diamond cubic Si, As_i center, in its lowest form at each charge
functional: DD-r²SCAN
relaxation volume ΔV_rel of the -1 charge state, Fermi energy at the valence band edge: 18.4 Å³
defect relaxation volume in charge state -1 at EF = E_CBM: 21.1 Å³
change in formation energy per unit tensile biaxial strain in the (001) plane for charge state -1 with the Fermi level at the valence band maximum: -144 meV/%
strain sensitivity of the defect formation energy under [110] uniaxial tensile stress, signed minimum over orientations (q = -1, Fermi level at VBM): -142 meV/%
formation energy change per unit tensile strain under [110] uniaxial stress, highest value over orientations, q = -1, EF at the valence band maximum: 8 meV/%

monoclinic HfO2 [P21/c, #14], Be_i center, in the lowest form on its migration path
functional: PBEsol
remark: a rival form or path lies close; not checked against measurements
relaxation volume ΔV_rel of the +2 charge state, Fermi energy at the valence band edge: -0.4 Å³
defect relaxation volume in charge state +2 at EF = E_CBM: 2.6 Å³

4H-SiC, (B_C–Va_C) defect complex, in the lowest form on its migration path
functional: r2SCAN
remark: a rival form or path lies close; not checked against measurements
relaxation volume ΔV_rel of the -1 charge state, Fermi energy at the valence band edge: 2.9 Å³
defect relaxation volume in charge state -1 at EF = E_CBM: 2.6 Å³

beta-Si3N4, Ge_N center, in its lowest form at each charge
functional: r2SCAN
remark: not checked against measurements
relaxation volume ΔV_rel of the +3 charge state, Fermi energy at the valence band edge: 4.1 Å³
defect relaxation volume in charge state +3 at EF = E_CBM: 11.0 Å³
change in formation energy per unit tensile biaxial strain in the (001) plane for charge state +3 with the Fermi level at the valence band maximum: -302 meV/%
strain sensitivity of the defect formation energy under [100] uniaxial tensile stress, signed minimum over orientations (q = +3, Fermi level at VBM): -140 meV/%
formation energy change per unit tensile strain under [100] uniaxial stress, highest value over orientations, q = +3, EF at the valence band maximum: -16 meV/%